crystal; symmetry; case; theory; remark; formation enthalpy [eV]
HfN; P6_3/mmc, no. 194; neutral nitrogen vacancy, -3% biaxial (0001) strain, 36-atom supercell, Hf-rich conditions; MACE-MPA-0 (machine-learned potential); -; -0.06
LaOI; P4/nmm, no. 129; neutral hydrogen in an interstitial position, pure-element reservoirs, 24-atom supercell; PW91; doubtful: it includes the strain energy of another functional's geometry; 2.90